First-principles data

Q: What does rVV10 give for Ag2ZrCl6 (R-3) (remark: doubtful)?
A: The hole mass (harmonic mean over directions) is 2.097 m_e.

Q: What does BLYP give for Ba2MgSe2Cl2 (I4/mmm)?
A: The hole mass (harmonic mean over directions) is 0.762 m_e, the elastic constant C11 is 53.24 GPa, the elastic constant C12 is 16.79 GPa, the elastic constant C13 is 18.96 GPa and the elastic constant C33 is 50.54 GPa.

Q: What does r2SCAN give for SnCO2Cl (C2/m)?
A: The hole mass (harmonic mean over directions) is 1.108 m_e.

Task: estimate the AM05 result for AgMgAsS4 (I-4).
Answer: hole mass (harmonic mean over directions) 1.444 m_e